DFT results

Compound & Space group & Case & Theory & Result \\
\hline
BaIn2Se4 & I422 & - & r²SCAN+rVV10 shifted to the HSE06 gap & n(0) 2.45; ε$_{∞}$ 5.98; n at 589 nm 2.63; Δn (long-wavelength limit) 0.185; double refraction for 589 nm light 0.235; ν$_{d}$ 9.3 \\
K$_{5}$AuAs$_{2}$ & P6$_{3}$/mmc, No. 194 & - & r²SCAN+rVV10 & density of states effective mass for electrons 0.28 m_0; N$_{C}$ (300 K) 3.8e+18 cm⁻³; energy difference between the first and second conduction bands 0.71 eV; hole mass 3.4 m_0; hole density-of-states effective mass 12 m_0; effective density of states in the valence band at room temperature 1e+21 cm⁻³ \\
CaNi$_{5}$ & P6/mmm, No. 191 & - & DFT (r2SCAN) & average Bader volume of Ca 12.2 Å³; average Bader volume of Ni 13.6 Å³ \\
Ba$_{2}$AgAu$_{3}$Ga$_{4}$ & P$\bar{4}$m2, No. 115 & - & DFT (r2SCAN) & bulk modulus 67 GPa \\
Sr2IrPt3Si4 & P-4m2 & 193Ir Mössbauer spectrum & DFT (r2SCAN) & isomeric shift of iridium referred to Ir metal -0.24 mm/s \\
Ba$_{2}$ZnSbO$_{6}$ & R$\bar{3}$m, No. 166 & Sb-121 Mossbauer data & DFT (r2SCAN) & isomer shift at Sb nuclei (InSb standard) 7.71 mm/s; nuclear quadrupole coupling constant of antimony -0.44 mm/s; electric field gradient V$_{zz}$ at Sb 1.00 ×10²¹ V/m²; antimony electric field gradient (EFG) asymmetry parameter 0.03 \\
LaPtIn$_{2}$ & Cmcm, No. 63 & - & DFT (r2SCAN) & volume-normalised absorption cross-section of a small spherical particle in water over 400–700 nm 20 μm²/μm³; volume-normalised absorption cross-section of a small spherical particle in water over 700–1350 nm 6.9 μm²/μm³ \\
HfNb5Mo6 & Immm & - & DFT (r2SCAN) & ε″ (interband, 3 eV) 21; ε″ (interband, 5 eV) 18 \\